Calculated properties

CdSnTeO6 [P312] | DFT-HSE06 | net magnetic moment μ 0.0 μB/atom
Zr4Rh2N [Fd-3m] | DFT-r2SCAN | net magnetic moment μ 0.0 μB/atom
Sc2Rh3Au3 [P4mm] | r2SCAN+rVV10 | net magnetic moment μ 0.0 μB/atom
triclinic CaMg7Cd8Te4Se12 [P1] | HSEsol | net magnetic moment μ 0.0 μB/atom
orthorhombic NdSbSe [Pnma] | DFT-r2SCAN (remark: 4f moments left out) | net magnetic moment μ 0.0 μB/atom
monoclinic LaYO2(O2) [Cm] | DFT-HSE06 | net magnetic moment μ 0.0 μB/atom
cubic MgWRu2 [Fm-3m] | DFT-r2SCAN | net magnetic moment μ 0.0 μB/atom
orthorhombic CaRhO3 [Cmcm] | DFT-r2SCAN (remark: the magnetic order is undecided) | net magnetic moment μ 0.2 μB/atom
CdAlSbS [Cc] | r2SCAN+rVV10 | net magnetic moment μ 0.0 μB/atom
cubic HfSi (hafnium monosilicide) [Fm-3m] | DFT-r2SCAN | net magnetic moment μ 0.0 μB/atom
monoclinic KC4O3N2H4Br [P2_1/c] | DFT-r2SCAN | net magnetic moment μ 0.0 μB/atom
rhombohedral Pt2CuSn4 [R-3m] | r2SCAN+rVV10 | net magnetic moment μ 0.0 μB/atom
cubic Mn4Ir7Ge6 [Im-3m] | DFT-r2SCAN (remark: the magnetic order is undecided) | net magnetic moment μ 1.1 μB/atom
hexagonal Nb2Fe3Co [P6_3/mmc] | DFT-r2SCAN | net magnetic moment μ 1.5 μB/atom
trigonal Na2Ga4O7 [P-31m] | r2SCAN+rVV10 | net magnetic moment μ 0.0 μB/atom
tetragonal Y3Mg2Os [P4/mmm] | DFT-r2SCAN | net magnetic moment μ 0.0 μB/atom
orthorhombic Li4BaMg2 [Cmmm] | r2SCAN+rVV10 | net magnetic moment μ 0.0 μB/atom
monoclinic Zr5O2N [C2/c] | DFT (LDA) | net magnetic moment μ 0.0 μB/atom
tetragonal Ca5In3 [I4/mcm] | DFT-r2SCAN (remark: the magnetic order is undecided) | net magnetic moment μ 0.0 μB/atom
hexagonal In2Bi [P6_3/mmc] | DFT-r2SCAN | net magnetic moment μ 0.0 μB/atom
orthorhombic CdBeSe2 [Pna2_1] | r2SCAN+rVV10 | net magnetic moment μ 0.0 μB/atom
Y2AlH2 [I4/mmm] | DFT-r2SCAN | net magnetic moment μ 0.0 μB/atom
monoclinic Sr8Mn2FeN8 [C2/m] | DFT-r2SCAN (remark: the magnetic order is undecided) | net magnetic moment μ 0.0 μB/atom
tetragonal NaAu2Zn9 [I4_1/amd] | DFT-r2SCAN | net magnetic moment μ 0.0 μB/atom